| crystal | space group | functional | result |
|---|---|---|---|
| rhombohedral chromium diselenide | R3m, rhombohedral | r2SCAN+rVV10 | electron effective mass in the ab plane 1.4 m₀; electron effective mass along [001] 4.8 m₀ |
| triclinic CaZrTi2O7 | P-1, triclinic | r²SCAN | me* (8° from a*) 4.7 m₀; effective electron mass along a direction 6° from [010] 6.5 m₀ |
| monoclinic C10H14N4S2 | P21/c, monoclinic | r2SCAN+rVV10 | electron effective mass in a direction tilted 17 degrees from the perpendicular to the ab plane 2.1 m₀; electron effective mass in a direction tilted 17 degrees from the a axis 3.3 m₀; electron effective mass along b 4.7 m₀ |
| trigonal ordered Sr1.5Ca0.5TcN3 | P-3m1, trigonal | r²SCAN | electron effective mass in the ab plane 1.4 m₀; electron effective mass along [001] 1.5 m₀ |
| monoclinic Sr5PbS6 | C2/m, monoclinic | r2SCAN+rVV10 | me* along [101] 0.44 m₀; electron effective mass along b 0.44 m₀; me* along [10−1] 0.47 m₀ |
| NH4VO3 | Pbcm | r2SCAN+rVV10 | electron effective mass along [001] 2.3 m₀; electron effective mass along b 4.6 m₀; electron effective mass along the a axis 18 m₀ |
| Ce3AgS6 | Cmc21 | r²SCAN | electron effective mass along the a axis 13 m₀ |
| trigonal Rb2LiCoH6 | P-3m1, trigonal | r²SCAN | electron effective mass in the ab plane 2.0 m₀; electron effective mass along [001] 1.1 m₀ |
| monoclinic ZnSb2F8 | C2/m, monoclinic | r2SCAN+rVV10 | electron effective mass along b 0.66 m₀; electron mass 14° off the [10−1] direction 1.1 m₀; electron mass 19° off the [101] direction 4.2 m₀ |
| monoclinic BaCa2F6 | C2/m, monoclinic | r²SCAN | electron effective mass in a direction tilted 2 degrees from the a axis 0.60 m₀; electron effective mass along b 0.62 m₀; electron effective mass in a direction tilted 2 degrees from the perpendicular to the ab plane 0.64 m₀ |
| Mn2GeSe4 | Pnma | r²SCAN | electron effective mass along b 0.60 m₀; electron effective mass along [001] 0.81 m₀; electron effective mass along the a axis 1.1 m₀ |
| Sn3(BF4)F5 | P21/c | r2SCAN+rVV10 | me* along [101] 1.4 m₀; electron effective mass along b 2.1 m₀; electron mass 3° off the [10−1] direction 4.0 m₀ |
| Rb3(SO4)F | I4/mcm | r²SCAN | electron effective mass in the ab plane 0.47 m₀; electron effective mass along [001] 0.45 m₀ |
| monoclinic C10H4Br4N2 | Cc, monoclinic | r2SCAN+rVV10 | electron effective mass along b 3.5 m₀; electron effective mass in a direction tilted 8 degrees from the perpendicular to the ab plane 5.5 m₀; electron effective mass in a direction tilted 8 degrees from the a axis 14 m₀ |
| orthorhombic SrTm2S4 | Pnma, orthorhombic | r²SCAN | electron effective mass along b 0.29 m₀; electron effective mass along [001] 0.65 m₀; electron effective mass along the a axis 1.0 m₀ |
| Rb2Zn2Se2S | C2/m | r2SCAN+rVV10 | electron effective mass along b 0.22 m₀; electron effective mass along the a axis 0.24 m₀; effective electron mass along c* 0.31 m₀ |
| monoclinic Li4BiInO6 | C2, monoclinic | r²SCAN | electron mass 4° off the [101] direction 0.49 m₀; electron effective mass along b 0.53 m₀; electron mass 6° off the [10−1] direction 0.60 m₀ |
| monoclinic Cu2HfTe2Se | C2/m, monoclinic | r²SCAN | electron effective mass along b 0.38 m₀; me* (8° from a*) 1.4 m₀; effective mass mn* for electrons 8° away from the c axis 3.4 m₀ |
| rhombohedral YBi2NiO6 | R3, rhombohedral | r2SCAN+U | electron effective mass in the ab plane 12 m₀ |
| tetragonal Cs2SBr4 | I4/mmm, tetragonal | r2SCAN+rVV10 | electron effective mass in the ab plane 0.51 m₀ |
| monoclinic LiAcNpO5 | C2/c, monoclinic | r²SCAN | electron effective mass along [001] 1.8 m₀ |
| triclinic C6H24F2N12O10P2 | P1, triclinic | r2SCAN+rVV10 | electron effective mass in a direction tilted 4 degrees from the a axis 6.8 m₀; effective mass mn* for electrons 5° away from the c axis 18 m₀ |
| Na3Er2PuS6 | C2/m | r²SCAN | electron effective mass in a direction tilted 13 degrees from the a axis 37 m₀; electron effective mass along b 49 m₀ |
| orthorhombic LiYHfS4 | Imma, orthorhombic | r²SCAN | electron effective mass along the a axis 0.32 m₀; electron effective mass along b 0.63 m₀; electron effective mass along [001] 1.2 m₀ |